Formula & Space group & Theory & Cell volume per atom [Å^3/atom] \\
\hline
Li2Tl2STe3 & C2 & DFT-HSE06 & 31 \\
GaPtLaAg₂ & I4mm & PET-MAD-S 1.6 (machine-learned potential) & 21 \\
Hf2Te & I4/mmm & DFT-HSE06 & 22 \\
Cu₃FrS₂ & P3̄m1 & r²SCAN+SOC & 28 \\